Calculated properties

With r²SCAN, we obtain for SrPoO₃ [P2₁2₁2₁, No. 19] a K0 of 54 GPa.
Calculations on ThRu₂P₂ [Pnma, No. 62] with r²SCAN yield a K0 of 198 GPa.
With r²SCAN, we obtain for HfTiPd6 [P63/mmc] a K0 of 196 GPa.
Calculations on Sc₃CoSb₂ [Pnma, No. 62] with r²SCAN yield a K0 of 82 GPa.
With r²SCAN, we obtain for Co3Rh2Pd4 [C2/m] a K0 of 182 GPa.
With r2SCAN+rVV10, we obtain for Ba3Sr(O2)4 [C2/m] a K0 of 83 GPa.
Calculations on Ca3Lu2Ge5 [Pbcm] with r²SCAN yield a K0 of 65 GPa.
Calculations on Sc₂TaAlC₂ [P6₃/mmc, No. 194] with r²SCAN yield a K0 of 140 GPa.
Calculations on Fe₃CoB₈ [Pm, No. 6] with r²SCAN yield a K0 of 314 GPa.
With r²SCAN, we obtain for KZnAs [P6₃/mmc, No. 194] a K0 of 36 GPa.
With r²SCAN, we obtain for SrCa₂SiO₅ [P2₁/c, No. 14] a K0 of 70 GPa.
With r²SCAN, we obtain for La₁₂ScPd₁₁AgSn₁₁ [Amm2, No. 38] a K0 of 83 GPa.
With r²SCAN, we obtain for Zr₄AlPb₂N₂ [R3m, No. 160] a K0 of 64 GPa.
With r²SCAN, we obtain for LuSc₂WRu₄ [I4/mmm, No. 139] a K0 of 193 GPa.
With r2SCAN+rVV10, we obtain for Pt₁₈Te₁₇ [Cm, No. 8] a K0 of 57 GPa.
With r²SCAN, we obtain for K7CuSi8 [Pa-3] a K0 of 21 GPa.